First-principles data

Ra2GdUO6 in Fm-3m, 155Gd Mössbauer spectroscopy
functional: DFT (r2SCAN)
Gd IS (vs. SmPd3 source): 0.44 mm/s
Gd quadrupole coupling constant: 0.00 mm/s

GdInBr6 in C2, 155Gd Mössbauer spectroscopy
functional: r2SCAN+rVV10
Gd IS (vs. SmPd3 source): 0.51 mm/s
Gd quadrupole coupling constant: 1.28 mm/s
electric field gradient Vzz at Gd: 2.90 ×10²¹ V/m²
asymmetry parameter of the electric field gradient at Gd: 0.32

Gd2Hf2O7 in C2/m, 155Gd Mössbauer spectroscopy
functional: DFT (r2SCAN)
Gd IS (vs. SmPd3 source): 0.52 mm/s
Gd quadrupole coupling constant: -6.36 mm/s
electric field gradient Vzz at Gd: -14.5 ×10²¹ V/m²
asymmetry parameter of the electric field gradient at Gd: 0.41

Gd2SnS5 in Pbam, 155Gd Mössbauer spectroscopy
functional: DFT (r2SCAN)
Gd IS (vs. SmPd3 source): 0.60 mm/s
Gd quadrupole coupling constant: 4.42 mm/s
electric field gradient Vzz at Gd: 10.0 ×10²¹ V/m²
asymmetry parameter of the electric field gradient at Gd: 0.71

CaGdPt2 in P4/mmm, 155Gd Mössbauer spectroscopy
functional: DFT (r2SCAN)
Gd IS (vs. SmPd3 source): 0.17 mm/s
Gd quadrupole coupling constant: 1.20 mm/s
electric field gradient Vzz at Gd: 2.72 ×10²¹ V/m²
asymmetry parameter of the electric field gradient at Gd: 0.00

BaGdSi4N7 in P6_3mc, 155Gd Mössbauer spectroscopy
functional: DFT (r2SCAN)
Gd IS (vs. SmPd3 source): 0.36 mm/s
Gd quadrupole coupling constant: -1.52 mm/s
electric field gradient Vzz at Gd: -3.46 ×10²¹ V/m²
asymmetry parameter of the electric field gradient at Gd: 0.00

Gd4Co3Ga16 in P4/mmm, 155Gd Mössbauer spectroscopy
functional: DFT (r2SCAN)
Gd IS (vs. SmPd3 source): 0.58 mm/s
Gd quadrupole coupling constant: 1.78 mm/s
electric field gradient Vzz at Gd: 4.04 ×10²¹ V/m²
asymmetry parameter of the electric field gradient at Gd: 0.91

Gd2H4Se in R-3m, 155Gd Mössbauer spectroscopy
functional: DFT (r2SCAN)
Gd IS (vs. SmPd3 source): 0.57 mm/s
Gd quadrupole coupling constant: 3.04 mm/s
electric field gradient Vzz at Gd: 6.92 ×10²¹ V/m²
asymmetry parameter of the electric field gradient at Gd: 0.02

GdPdPtIn in P6_3mc, 155Gd Mössbauer spectroscopy
functional: DFT (r2SCAN)
Gd IS (vs. SmPd3 source): 0.30 mm/s
Gd quadrupole coupling constant: -3.89 mm/s
electric field gradient Vzz at Gd: -8.83 ×10²¹ V/m²
asymmetry parameter of the electric field gradient at Gd: 0.00

GdSiO3(OH) in P2_1/c, 155Gd Mössbauer spectroscopy
functional: DFT (r2SCAN)
Gd IS (vs. SmPd3 source): 0.55 mm/s
Gd quadrupole coupling constant: -8.11 mm/s
electric field gradient Vzz at Gd: -18.4 ×10²¹ V/m²
asymmetry parameter of the electric field gradient at Gd: 0.90

GdBi3Cr4O12 in Pm, 155Gd Mössbauer spectroscopy
functional: DFT (r2SCAN)
Gd IS (vs. SmPd3 source): 0.56 mm/s
Gd quadrupole coupling constant: -5.04 mm/s
electric field gradient Vzz at Gd: -11.5 ×10²¹ V/m²
asymmetry parameter of the electric field gradient at Gd: 0.45

Rb2KGdCl6 in Fm-3m, 155Gd Mössbauer spectroscopy
functional: r2SCAN+rVV10
Gd IS (vs. SmPd3 source): 0.49 mm/s
Gd quadrupole coupling constant: 0.00 mm/s

GdNi3Al9 in R32, 155Gd Mössbauer spectroscopy
functional: DFT (r2SCAN)
Gd IS (vs. SmPd3 source): 0.49 mm/s
Gd quadrupole coupling constant: -0.17 mm/s
electric field gradient Vzz at Gd: -0.38 ×10²¹ V/m²
asymmetry parameter of the electric field gradient at Gd: 0.00

Gd2ZrO5 in Cmcm, 155Gd Mössbauer spectroscopy
functional: DFT (r2SCAN)
Gd IS (vs. SmPd3 source): 0.49 mm/s
Gd quadrupole coupling constant: 5.38 mm/s
electric field gradient Vzz at Gd: 12.2 ×10²¹ V/m²
asymmetry parameter of the electric field gradient at Gd: 0.67

Gd2Ni3Si5 in Ibam, 155Gd Mössbauer spectroscopy
functional: DFT (r2SCAN)
Gd IS (vs. SmPd3 source): 0.57 mm/s
Gd quadrupole coupling constant: 2.43 mm/s
electric field gradient Vzz at Gd: 5.52 ×10²¹ V/m²
asymmetry parameter of the electric field gradient at Gd: 0.72

Gd(OH)2Cl in P2_1/m, 155Gd Mössbauer spectroscopy
functional: DFT (r2SCAN)
Gd IS (vs. SmPd3 source): 0.57 mm/s
Gd quadrupole coupling constant: 6.89 mm/s
electric field gradient Vzz at Gd: 15.6 ×10²¹ V/m²
asymmetry parameter of the electric field gradient at Gd: 0.06

GdPt3 in Pm-3m, 155Gd Mössbauer spectroscopy
functional: DFT (r2SCAN)
Gd IS (vs. SmPd3 source): 0.14 mm/s
Gd quadrupole coupling constant: 0.00 mm/s

RaGd2PdO5 in P4/mbm, 155Gd Mössbauer spectroscopy
functional: DFT (r2SCAN)
Gd IS (vs. SmPd3 source): 0.55 mm/s
Gd quadrupole coupling constant: 4.93 mm/s
electric field gradient Vzz at Gd: 11.2 ×10²¹ V/m²
asymmetry parameter of the electric field gradient at Gd: 0.07

GdHSe in P-6m2, 155Gd Mössbauer spectroscopy
functional: DFT (r2SCAN)
Gd IS (vs. SmPd3 source): 0.60 mm/s
Gd quadrupole coupling constant: 2.94 mm/s
electric field gradient Vzz at Gd: 6.67 ×10²¹ V/m²
asymmetry parameter of the electric field gradient at Gd: 0.02

matlockite-type GdOCl, 155Gd Mössbauer spectroscopy
functional: DFT (r2SCAN)
Gd IS (vs. SmPd3 source): 0.54 mm/s
Gd quadrupole coupling constant: 4.88 mm/s
electric field gradient Vzz at Gd: 11.1 ×10²¹ V/m²
asymmetry parameter of the electric field gradient at Gd: 0.00

GdCBr in C2/m, 155Gd Mössbauer spectroscopy
functional: r2SCAN+rVV10
Gd IS (vs. SmPd3 source): 0.59 mm/s
Gd quadrupole coupling constant: -5.67 mm/s
electric field gradient Vzz at Gd: -12.9 ×10²¹ V/m²
asymmetry parameter of the electric field gradient at Gd: 0.16

Gd2TeSe2 in Immm, 155Gd Mössbauer spectroscopy
functional: r2SCAN+rVV10
Gd IS (vs. SmPd3 source): 0.54 mm/s
Gd quadrupole coupling constant: 0.76 mm/s
electric field gradient Vzz at Gd: 1.74 ×10²¹ V/m²
asymmetry parameter of the electric field gradient at Gd: 0.62

Gd4Sb3 in I-43d, 155Gd Mössbauer spectroscopy
functional: r2SCAN+rVV10
Gd IS (vs. SmPd3 source): 0.53 mm/s
Gd quadrupole coupling constant: -0.07 mm/s
electric field gradient Vzz at Gd: -0.166 ×10²¹ V/m²
asymmetry parameter of the electric field gradient at Gd: 0.00

TlGdMnS3 in Cmcm, 155Gd Mössbauer spectroscopy
functional: r2SCAN+rVV10
Gd IS (vs. SmPd3 source): 0.51 mm/s
Gd quadrupole coupling constant: 3.95 mm/s
electric field gradient Vzz at Gd: 8.97 ×10²¹ V/m²
asymmetry parameter of the electric field gradient at Gd: 0.44

GdAl22O34 in P-1, 155Gd Mössbauer spectroscopy
functional: DFT (r2SCAN)
Gd IS (vs. SmPd3 source): 0.61 mm/s
Gd quadrupole coupling constant: -11.05 mm/s
electric field gradient Vzz at Gd: -25.1 ×10²¹ V/m²
asymmetry parameter of the electric field gradient at Gd: 0.23

GdNi2GeSi in I4mm, 155Gd Mössbauer spectroscopy
functional: DFT (r2SCAN)
Gd IS (vs. SmPd3 source): 0.55 mm/s
Gd quadrupole coupling constant: -0.69 mm/s
electric field gradient Vzz at Gd: -1.57 ×10²¹ V/m²
asymmetry parameter of the electric field gradient at Gd: 0.00

LiEuGdS3 in C2/m, 155Gd Mössbauer spectrum
functional: DFT (r2SCAN)
Gd IS (vs. SmPd3 source): 0.51 mm/s
Gd quadrupole coupling constant: 0.39 mm/s
electric field gradient Vzz at Gd: 0.88 ×10²¹ V/m²
asymmetry parameter of the electric field gradient at Gd: 0.74

Ca2GdRuO6 in Pc, 155Gd Mössbauer spectrum
functional: DFT (r2SCAN)
Gd IS (vs. SmPd3 source): 0.53 mm/s
Gd quadrupole coupling constant: -8.07 mm/s
electric field gradient Vzz at Gd: -18.3 ×10²¹ V/m²
asymmetry parameter of the electric field gradient at Gd: 0.80

Rb2GdYS4 in P-3m1, 155Gd Mössbauer spectroscopy
functional: r2SCAN+rVV10
Gd IS (vs. SmPd3 source): 0.51 mm/s
Gd quadrupole coupling constant: 1.93 mm/s
electric field gradient Vzz at Gd: 4.39 ×10²¹ V/m²
asymmetry parameter of the electric field gradient at Gd: 0.01

GdReB4 in Pbam, 155Gd Mössbauer spectroscopy
functional: DFT (r2SCAN)
Gd IS (vs. SmPd3 source): 0.54 mm/s
Gd quadrupole coupling constant: -3.02 mm/s
electric field gradient Vzz at Gd: -6.85 ×10²¹ V/m²
asymmetry parameter of the electric field gradient at Gd: 0.84

GdRuC2 in Cmcm, 155Gd Mössbauer spectroscopy
functional: DFT (r2SCAN)
Gd IS (vs. SmPd3 source): 0.54 mm/s
Gd quadrupole coupling constant: -6.40 mm/s
electric field gradient Vzz at Gd: -14.5 ×10²¹ V/m²
asymmetry parameter of the electric field gradient at Gd: 0.89

GdPdSn in Pnma, 155Gd Mössbauer spectroscopy
functional: DFT (r2SCAN)
Gd IS (vs. SmPd3 source): 0.48 mm/s
Gd quadrupole coupling constant: 0.97 mm/s
electric field gradient Vzz at Gd: 2.21 ×10²¹ V/m²
asymmetry parameter of the electric field gradient at Gd: 0.82